r²SCAN predicts that Ru segregated at the Σ9 (114)[1-10] symmetric tilt grain boundary in bcc W (solute swapped for a W atom 1.4 Å from the plane of the boundary, one per 0.85 nm² of boundary area) (remark: this method missed its lab check) has a segregation energy from a substitutional site in bulk W (negative if bound) of -1.05 eV.